First-principles data

W2CoNiAl4 [P4/mmm] by DFT (LDA) (remark: doubtful: it includes the strain energy of another functional's geometry) -> ΔEf -0.28 eV/atom
titanium dichloride [Fmm2], (010) biaxial strain, ε∥ = +1%, ε⊥ = 0 by r2SCAN+rVV10 -> energy relative to the unstrained structure 1.784 meV atom⁻¹, average in-plane normal stress (+ tensile, − compressive) 1.725 GPa
NaBaVF6 [P312], +1% biaxial strain parallel to (0001) by DFT-PBEsol -> magnetic moment 0.22 μ_B/atom
monoclinic ferrocene (C10H10Fe), under 4 GPa by HSEsol -> calculated band gap Eg 4.89 eV
CsPo [Pbam] by optB88-vdW (remark: doubtful: it includes the strain energy of another functional's geometry) -> ΔEf -0.98 eV/atom
manganese(II) nitride [I4/mmm] by DFT-HSE06 (remark: not the ground state) -> magnetic moment 1.91 μ_B/atom
TiAl5TaFe2 [Cm] by DFT-r2SCAN -> crystal density 5.982 g/cm3, average nearest-neighbor distance 2.537 angstrom, length of lattice vector a 9.767 angstrom, b 3.051 angstrom, cell parameter along the c axis 9.359 angstrom, lattice angle β of the conventional cell 108.9 degrees
La2In2O4I3Br [I4mm] by rev-vdW-DF2 -> volume per atom 23.8 Å^3/atom
Ti4InGa [C2/m] by DFT-r2SCAN -> ΔEf -0.29 eV/atom
FePtAl [P63/mmc] by MACE-MPA-0 (machine-learned potential) -> C44 22.63 GPa, Poisson's ratio νH in the Hill approximation 0.393
VNbO4 [P-4m2] by MGGAC -> magnetic moment 0.33 μ_B/atom
cubic double perovskite strontium aluminum niobate, +3% biaxial strain parallel to (001) by DFT-HSE06 -> crystal density 5.327 g/cm3, average nearest-neighbor distance 2.102 angstrom, shortest O–neighbor distance in the first coordination shell 1.854 angstrom, distance from oxygen to the furthest atom in its first coordination sphere 2.005 angstrom, strain perpendicular to the (001) plane -2.017 %